We ran optB88-vdW on YAu₂Ga₂ (I4/mmm, tetragonal) and found that its average DOS within approximately ±0.2 eV of the Fermi level is 0.441 states/eV per atom.
We ran GGA-PBEsol on Nb₃Co₄Zn (R3̄m, rhombohedral) (using the Cr₃Co₄Zn cell parameters) and found that its average DOS within approximately ±0.2 eV of the Fermi level is 0.951 states/eV per atom.
We ran optB86b-vdW on Mg₂Y₃Lu (P4/mmm, tetragonal) and found that its average DOS within approximately ±0.2 eV of the Fermi level is 1.389 states/eV per atom.
We ran HSE06 on CaNi₂Al (R3̄m, rhombohedral) and found that its average DOS within approximately ±0.2 eV of the Fermi level is 0.476 states/eV per atom and its ⟨vF⟩ is 5.919 10⁵ m/s.
We ran HSE06 on MoN (R3m) and found that its average DOS within approximately ±0.2 eV of the Fermi level is 0.288 states/eV per atom and its ⟨vF⟩ is 8.289 10⁵ m/s.
We ran GGA-PBEsol on NiSi₂P₃ (Imm2, orthorhombic) (under uniaxial strain of +1% in the [100] direction) and found that its average DOS within approximately ±0.2 eV of the Fermi level is 0.245 states/eV per atom, its elastic strain energy is 0.771 meV/atom and its applied uniaxial stress (σ > 0 for tension) is 1.291 GPa.
We ran rVV10 on VWSe3Te (P3m1) and found that its average DOS within approximately ±0.2 eV of the Fermi level is 0.179 states/eV per atom, its spin polarization near the Fermi level is -46.88 %, its VRH shear modulus G is 25.70 GPa, its modulus of elasticity (Hill average) is 64.74 GPa, its elastic stiffness coefficient c11 is 136.5 GPa and its elastic stiffness coefficient c12 is 39.10 GPa.
We ran HSE06 on Pb3GeO (Imma) (remark: doubtful) and found that its average DOS within approximately ±0.2 eV of the Fermi level is 0.184 states/eV per atom.
We ran HSE06+D3(BJ) on 2H-TaS₂ (under uniaxial strain of +3% in the [11̄00] direction) and found that its average DOS within approximately ±0.2 eV of the Fermi level is 0.612 states/eV per atom, its elastic strain energy is 9.977 meV/atom and its applied uniaxial stress (σ > 0 for tension) is 6.088 GPa.
We ran SCAN on NbSiC2 (P63mc) and found that its average DOS within approximately ±0.2 eV of the Fermi level is 0.413 states/eV per atom.
In the lab, unstrained MnPt3 (Pm-3m) shows an ordered moment of 3.72 μB (for Mn, Mn site, incompletely ordered alloy, polarized neutron diffraction). When L12 MnPt3 (Pm-3m) (+1.6% biaxial strain in the (110) plane) is calculated with WC, the average DOS within approximately ±0.2 eV of the Fermi level is 0.829 states/eV per atom, the ⟨vF⟩ is 4.007 10⁵ m/s, the spin polarization near the Fermi level is 23.09 % and the largest single-site spin moment (m_max) is 3.808 μ_B.
When Ti6ZnSi (Pm-3) is calculated with BEEF-vdW, the average DOS within approximately ±0.2 eV of the Fermi level is 1.211 states/eV per atom.